Simulation summary

Q: What does DFT-HSE06 give for Sn substituting for Al in NbCo3Ni3Al (Amm2) (1 in 4) (remark: doubtful: the cells may be in different spin or electronic states, so their differences needn't come from the stated change)?
A: The N(E) within ~0.4 eV of EF is 0.350 states/eV per atom, the near-EF spin polarization is -20.62 %, the M_tot per cell is 20.62 Bohr magnetons and the maximum local spin moment is 1.928 Bohr magnetons.

Q: What does DFT-HSE06 give for a Nb-for-Cu substitution in theta-Al2Cu (doped with 12.5% niobium)?
A: The N(E) within ~0.4 eV of EF is 0.323 states/eV per atom.

Q: What does HSE12 give for Hf3GaN2 (P63/mmc)?
A: The N(E) within ~0.4 eV of EF is 0.271 states/eV per atom, the G_VRH is 142.7 GPa, the VRH Young's modulus is 346.0 GPa, the C11 is 402.8 GPa, the C12 is 98.54 GPa and the C13 is 118.7 GPa.

Q: What does HISS give for Ta4Sn8Pt4PSe31 (P3m1)?
A: The N(E) within ~0.4 eV of EF is 0.189 states/eV per atom.

Q: What does DFT-r2SCAN give for a neutral Hf vacancy in Be2Hf (P6/mmm) (supercell size: 36 atoms)?
A: The N(E) within ~0.4 eV of EF is 0.503 states/eV per atom.

Task: estimate the DFT-PBEsol result for a neutral Co antisite on the Fe site (next to 8 Co) in Fe5Co7Pt2 (C2/m) (supercell size: 28 atoms) (remark: doubtful: it relaxed to a cell whose proportions differ from the given one's by over 8%).
Answer: N(E) within ~0.4 eV of EF 0.923 states/eV per atom, near-EF spin polarization -52.85 %, M_tot per cell 50.99 Bohr magnetons and maximum local spin moment 2.752 Bohr magnetons

Q: What does DFT-HSE06 give for a neutral Co antisite on the Pt site in Fe3Co4Pt (I4/mmm) (supercell size: 32 atoms)?
A: The N(E) within ~0.4 eV of EF is 0.314 states/eV per atom, the near-EF spin polarization is -29.79 %, the M_tot per cell is 70.51 Bohr magnetons and the maximum local spin moment is 3.413 Bohr magnetons.

Task: estimate the DFT-PBEsol result for a Hf-for-Pt substitution in Pt2B (P63/mmc) (doped with 25% hafnium).
Answer: N(E) within ~0.4 eV of EF 0.613 states/eV per atom

Q: What does DFT-r2SCAN give for Ti5VC2N4 (Cm)?
A: The N(E) within ~0.4 eV of EF is 0.375 states/eV per atom.

Task: estimate the BEEF-vdW result for VNi4Al (C2/m).
Answer: N(E) within ~0.4 eV of EF 0.895 states/eV per atom

Task: estimate the DFT-PBEsol result for La2Mn3ZnGe4 (P-4m2).
Answer: N(E) within ~0.4 eV of EF 0.608 states/eV per atom, near-EF spin polarization -27.41 % and maximum local spin moment 3.194 Bohr magnetons

Q: What does DFT-HSE06 give for a neutral Al vacancy (site 1 of 6) in Ta2NbNi3Al6 (Cm) (36-atom cell)?
A: The N(E) within ~0.4 eV of EF is 0.470 states/eV per atom.

Task: estimate the DFT-PBEsol result for an O-for-C substitution (site 2 of 2) in Ta4AlC3 (P63/mmc) (doped with 16.7% oxygen) (remark: doubtful: the cells may differ in a second way, such as a distortion that only some of them made, so their differences needn't come from the stated change).
Answer: N(E) within ~0.4 eV of EF 0.353 states/eV per atom

Q: What does DFT-PBEsol give for Zr6CuGa2 (P31m)?
A: The N(E) within ~0.4 eV of EF is 1.118 states/eV per atom.

Q: What does SOGGA give for La4Pd2Ag5 (P-1)?
A: The N(E) within ~0.4 eV of EF is 0.700 states/eV per atom.

Q: What does DFT-PBEsol give for a neutral C vacancy in Ti5Al2CN2 (R-3m) (40-atom cell)?
A: The N(E) within ~0.4 eV of EF is 0.504 states/eV per atom.